Simulation summary

Task: estimate the HSE06 on r2SCAN geometries result for an interstitial Al in 42% H a-SiC:H (ensemble mean over amorphous models, lowest-energy site in each) (remark: not checked against measurements; the glass is a bond-switching model; a charge between them is left out, as it didn't stay on the guest; inside a band).
Answer: ε(3+/+) − Ev -0.05 eV

Q: What does dielectric-dependent range-separated hybrid r2SCAN give for free-standing InSe monolayer with an In adatom (remark: depends on the cell's size; such values missed their lab check)?
A: The acceptor ionization energy (0/-) is 2.86 eV, the Ec − ε(0/-) is 0.32 eV and the ε(0/-1) − E_vac is -4.08 eV.

Task: estimate the r2SCAN with HSE06 band edges result for interstitial Ti in GeSi3 (P-4m2) (an ordered alloy) (remark: a lower state may be missing; less sure for a partly filled d or f shell; a charge may not be stable; this method missed its lab check).
Answer: ε(2+/+) − Ev 0.12 eV and Ec − ε(2+/+) 0.80 eV

Q: What does DFT-HSE06 give for H on Se's site in zinc-blende ZnSe (F-43m) (remark: the host's gap may be too narrow; this method missed its lab check)?
A: The ε(+/-) − Ev is 2.04 eV and the Ec − ε(+/-) is 0.38 eV.

Q: What does DD-RSH-CAM give for a vanadium substitutional on Si in α-silicon nitride (6c Wyckoff site, 4 N neighbors, mean distance 1.74 Å) (remark: less sure for a partly filled d or f shell; the carriers may be the host's own; a charge may not be stable; this method missed its lab check)?
A: The ε(-/2-) − Ev is 6.21 eV and the Ec − ε(-/2-) is 1.04 eV.

Task: estimate the G0W0 from r2SCAN + r2SCAN relaxation energies result for interstitial P in Al7BN8 (Cm) (an ordered alloy) (remark: a lower state may be missing; the host's gap may be too narrow; not converged with the cell's size; not checked against measurements).
Answer: ε(+/0) − Ev 3.40 eV, acceptor ionization energy (0/-) 3.51 eV and ε(-/3-) − Ev 4.45 eV

Q: What does DFT-HSE06 give for C on Hf's site in HfO2 (Pca21) (remark: the carriers may be the host's own; a charge may not be stable; the host's gap may be too narrow)?
A: The ε(2+/0) − Ev is 0.92 eV and the Ec − ε(2+/0) is 5.16 eV.

Q: What does DFT-r2SCAN give for Rh on Zr's site in monoclinic ZrO2 (P21/c) (net spin 3 μB at charge +2 and 2 μB at charge +1) (remark: the same atoms are lower as another defect; the host itself traps this carrier about as well; this method missed its lab check)?
A: The ε(2+/+) − Ev is 0.06 eV and the Ec − ε(2+/+) is 4.10 eV.

Q: What does r2SCAN+rVV10 on r2SCAN geometries give for amorphous SiOₓ (x = 1.5) containing one interstitial Mo atom (ensemble mean over amorphous models, lowest-energy site in each) (remark: not checked against measurements; the glass is a bond-switching model; inside a band)?
A: The ε(2+/+) − Ev is -0.37 eV.

Task: estimate the r2SCAN with HSE06 band edges result for the F interstitial (F_i) in carbon (C) (Fd-3m) (remark: a lower state may be missing; not converged with the cell's size; the host's gap may be too narrow).
Answer: acceptor ionization energy (0/-) 5.04 eV and Ec − ε(0/-) 0.26 eV

Task: estimate the DD-r2SCAN result for a vacancy of O next to interstitial H in hexagonal La2O3 (P-3m1) (in its lowest form at each charge) (remark: the spin is unsure; not checked against measurements).
Answer: ε(2-/3-) − Ev 5.54 eV, dε(-2/-3)/dP, referenced to the VBM 35 meV/GPa and pressure coefficient of EC − ε(-2/-3) -32 meV/GPa

Q: What does DFT-HSE06 give for a F substitutional on Se (F_Se) in GeAsSe (Pnna) (remark: a charge may not be stable; this method missed its lab check)?
A: The ε(+/0) − Ev is 1.24 eV, the donor ionization energy (+/0) is 1.07 eV, the acceptor ionization energy (0/-) is 1.36 eV and the Ec − ε(0/-) is 0.95 eV.